Simulation summary

GaAl2PSb2 (Imm2), (100) surface, 4.2 Å film by MS1 => ionization energy 5.5 eV
Ta₅VC₃ (P3m1, no. 156), neutral antisite vanadium on the Ta sublattice (site 3 of 5), 36-atom supercell by DFT (r2SCAN) => density of states within about 0.4 eV of the Fermi level 0.324 states/eV per atom
PdGeS (Pca2₁, no. 29) by DFT (r2SCAN) => volume 17 Å³/atom
Ba₂MgSn₆(10-10) (P-3m1, no. 164), 12.0-Å-thick slab by hybrid DFT (HSE06) (remark: doubtful: it includes the strain energy of another functional's geometry) => surface energy 0.4 J/m2